Task: estimate the DFT (r2SCAN) result for the point defect B_i in zinc-blende ZnS [No. 216].
Answer: net atomic charge of B from Bader analysis, defect charge state +3 1.75 e, net atomic charge of B from Bader analysis, defect charge state +1 0.82 e, net atomic charge of B from Bader analysis, defect charge state 0 0.43 e and net atomic charge of B from Bader analysis, defect charge state -1 0.26 e